Compound	System	Method	Remark	Combined adsorption energy of the two reactant molecules before reaction (negative = exothermic) [eV]
OH-covered SiO$_{2}$ (101) surface (α-cristobalite model) with 4.9 (Si-O)3Si-OH groups per nm²	etch step (*O)3SiF + HF(g) + NH3(g) → (*O)2SiF2 + *OH + NH3(g) (HF breaking the Si-O back bond, with NH3 as the proton's relay), in-plane supercell area: 1.63 nm2	ωB97M-V//r2SCAN+rVV10	not checked against measurements; a proton is already shared or passed in the adsorbed state	-1.44
β-Si$_{3}$N$_{4}$(0001) terminated with 6.0 NH$_{2}$/nm² and 6.0 NH/nm²	etch step (*N)2(*NH)SiF + HF(g) + NH3(g) → (*N)(*NH)SiF2 + *NH + NH3(g) (HF breaking the Si-N back bond (to *N), with NH3 as the proton's relay), in-plane supercell area: 1.50 nm2	r2SCAN+rVV10	not checked against measurements; a proton is already shared or passed in the adsorbed state	-1.25